We ran r²SCAN+rVV10//rev-vdW-DF2 on (CH3)3CNH2* → CH3C(CH2)(CH3)NH2* + H* on Ru(0001) precovered with 7.9 NH/nm² (slab cell with a surface area of 1.02 nm²) (remark: the same calculation in rev-vdW-DF2 missed its lab check on clean surfaces' barriers; the layer rearranges into a higher form than its reference, and a lower one may exist) and found that its forward activation barrier from the adsorbed reactant is 0.79 eV. When AlH3Cl* → AlH2Cl* + H*, Al/Cu-terminated θ-CuAl2(101) is calculated with rev-vdW-DF2 (remark: this method missed its lab check), the forward activation barrier from the adsorbed reactant is 0.28 eV. We ran r²SCAN+rVV10//rev-vdW-DF2 on C2H5(ads) → C2H4(ads) + H(ads) on Al-terminated Ni2Al3(10-11) (remark: the same calculation in rev-vdW-DF2 missed its lab check) and found that its forward activation barrier from the adsorbed reactant is 1.35 eV. When the reaction Al(CH3)3Cl* → Al(CH3)2Cl* + CH3* on Al-terminated NiAl(100) is calculated with optB88-vdW//rev-vdW-DF2 (remark: the same calculation in rev-vdW-DF2 missed its lab check; a bond is so stretched that an adsorbate may be little more than its pieces), the forward activation barrier from the adsorbed reactant is 0.11 eV. When the reaction Al(Me-amd)(CH3)2* → Al(Me-amd)(CH3)* + CH3* on Al/Ru-terminated RuAl(110) (Me-amd: N,N'-dimethylacetamidinate) is calculated with rev-vdW-DF2 (remark: this method missed its lab check), the forward activation barrier from the adsorbed reactant is 0.17 eV and the transition-state energy referenced to the vapour-phase reactant is -1.92 eV. We ran optB88-vdW//rev-vdW-DF2 on the reaction Si3H8* → SiH3SiH2* + SiH3* on Co/Si-terminated CoSi(100) precovered with 2.6 acac per nm² (1.56 nm² cell, acac: acetylacetonate) (remark: the same calculation in rev-vdW-DF2 missed its lab check on clean surfaces' barriers; an adsorbate has partly split; it may split as it lands) and found that its forward activation barrier from the adsorbed reactant is 1.03 eV. When the reaction AlH(CH3)2* → AlH(CH3)* + CH3* on Al/Sc-terminated Al3Sc(111) precovered with 2.5 (MeCp) per nm² (slab cell with a surface area of 2.03 nm²) is calculated with optB88-vdW//rev-vdW-DF2 (remark: the same calculation in rev-vdW-DF2 missed its lab check on clean surfaces' barriers; the surface itself rearranges; the layer rearranges into a higher form than its reference, and a lower one may exist; may include a further rebuilding of the surface), the forward activation barrier from the adsorbed reactant is 0.55 eV. We ran r²SCAN+rVV10//rev-vdW-DF2 on the reaction MoCp(CO)2(NO)* → MoCp(CO)2* + NO* on Mo(110) precovered with 9.1 NH per nm² (slab cell with a surface area of 1.75 nm²) (remark: the same calculation in rev-vdW-DF2 missed its lab check on clean surfaces' barriers; the layer has a lower arrangement that the search missed; the layer rearranges into a higher form than its reference, and a lower one may exist) and found that its forward activation barrier from the adsorbed reactant is 1.05 eV, its transition-state energy referenced to the vapour-phase reactant is -4.87 eV and its transition-state energy relative to that on the clean surface, both referenced to the gas phase is 1.39 eV. When the reaction Rh(CH2CHCHCH2)(Cp)* → Rh(CH2CHCHCH)(Cp)* + H* on Rh(111) precovered with 1.9 (Cp) per nm² (slab cell with a surface area of 1.57 nm²) is calculated with RPBE//rev-vdW-DF2 (remark: an adsorbate's ring lies on the surface, and has nearly left its metal; an adsorbed state may be short-lived; the reactant is unbound in this method, so this means little), the forward activation barrier from the adsorbed reactant is 0.78 eV. We ran RPBE//rev-vdW-DF2 on decomposition of adsorbed CHCHCCCHCHC to adsorbed CCHCHCC and adsorbed C2H2 on the Ir(100) surface and found that its forward activation barrier from the adsorbed reactant is 1.36 eV. When the reaction WOF4* → WOF3* + F* on Si-terminated tetragonal WSi2(112) precovered with 14.5 F per nm² (1.24 nm² cell) is calculated with rev-vdW-DF2 (remark: this method missed its lab check on clean surfaces' barriers; the surface itself rearranges; the layer has a lower arrangement that the search missed; the layer rearranges into a higher form than its reference, and a lower one may exist; may include a further rebuilding of the surface), the forward activation barrier from the adsorbed reactant is 1.97 eV. When the reaction RuH(PF3)2* → RuH(PF3)* + PF3* on Ru/Si-terminated CsCl-type RuSi(110) precovered with 12.3 Si per nm² (0.97 nm² cell) is calculated with r²SCAN+rVV10//rev-vdW-DF2 (remark: the same calculation in rev-vdW-DF2 missed its lab check on clean surfaces' barriers; the surface itself rearranges), the forward activation barrier from the adsorbed reactant is 1.24 eV, the transition-state energy relative to the separately adsorbed products is 0.95 eV and the transition-state energy relative to that on the clean surface, both referenced to the gas phase is -0.53 eV.